{"formula": "chalcopyrite ZnGeP2", "sg": "#122", "case": "V_Zn×, Zn-rich", "xc": "DFT (r2SCAN)", "formation energy [eV]": 3.2}
{"formula": "HgBeSe2", "sg": "#33", "case": "Ni_Hg", "xc": "r2SCAN with HSE06 band edges", "remark": "further charges may be stable", "emission width at 300 K (hole capture at charge -1) [eV]": 0.27}
{"formula": "NiW0.5Mo0.5O4", "sg": "#13", "case": "random mixed crystal", "xc": "r2SCAN+U", "volume [Å³/atom]": 11}
{"formula": "beta-Ga2O3", "case": "Ga_i–Ca_Ga complex", "xc": "PBE0", "transition level above valence band (+2/0) [eV]": 4.38}
{"formula": "ordered Hf0.875Zr0.125O2", "sg": "#2", "case": "Nb_Hf, site 2i at 0.33 0.09 0.97", "xc": "hybrid DFT (HSE06)", "transition level above valence band (+1/0) [eV]": 3.52, "transition level below conduction band (+1/0) [eV]": 2.07, "transition level above valence band (0/-1) [eV]": 4.26, "transition level below conduction band (0/-1) [eV]": 1.32}
{"formula": "MnCl2·H2O", "sg": "#62", "case": "V_H×, site 4c at 0.45 0.25 0.15, H-rich", "xc": "r2SCAN+U+rVV10", "change of net moment [μB]": 1}
{"formula": "(100) ScRuGe2 surface", "sg": "#55", "case": "top layer 2 Sc, then ScGe2", "xc": "DFT (r2SCAN)", "work function [eV]": 3.8}
{"formula": "cubic GaSb", "case": "V_Sb–V_Ga complex", "xc": "hybrid DFT (HSE06)", "net spin moment (charge 0) [μB]": 0, "net spin moment (charge -2) [μB]": 0}
{"formula": "Na4PbO4", "sg": "#2", "case": "O_i, in the growth that favours it most", "xc": "r2SCAN with HSE06 band edges", "formation energy with Fermi level in mid gap [eV]": 1.89}
{"formula": "(100) Pb3P2S8 surface", "sg": "#198", "case": "top layer S (out of 3 S), then S, Pb, 2 S (out of 3 S) and P, from the bulk band edges", "xc": "hybrid DFT (HSE06)", "electron affinity [eV]": 3.5}
{"formula": "(210) IrPdB surface", "sg": "#43", "case": "top layer Ir2B2, then Pd", "xc": "DFT (r2SCAN)", "work function [eV]": 5.2}
{"formula": "(10-10) BaGe4O9 surface", "sg": "#150", "case": "top layer O, then GeO and, on the other side, top layer O, then O and BaGe2O", "xc": "DFT (r2SCAN)", "mean surface energy [J/m²]": 1.28, "filled surface states above valence top [eV]": 1.36, "mean tensile surface stress averaged over directions [N/m]": 0.5}
{"formula": "(001) C6H4Cl3CsN2O3 surface", "sg": "#11", "case": "top layer Cl (out of HCl), then Cl, C, C, H (out of HCl) and N", "xc": "r2SCAN+rVV10", "tensile surface stress averaged over directions [N/m]": 0.0}
{"formula": "Zr2CBi2", "sg": "#166", "xc": "r2SCAN+rVV10", "formation energy [eV/atom]": -0.7}
{"formula": "ordered Cd0.5Zn0.5S", "sg": "#26", "case": "N_S, site 2b at 0.5 0.35 0.85", "xc": "r2SCAN with HSE06 band edges", "transition level above valence band (0/-1) [eV]": 0.71, "transition level below conduction band (0/-1) [eV]": 1.91}
{"formula": "(0001) SrZnSi surface", "sg": "#194", "case": "top layer half a layer of Sr, then ZnSi", "xc": "DFT (r2SCAN)", "surface energy [J/m2]": 1.0}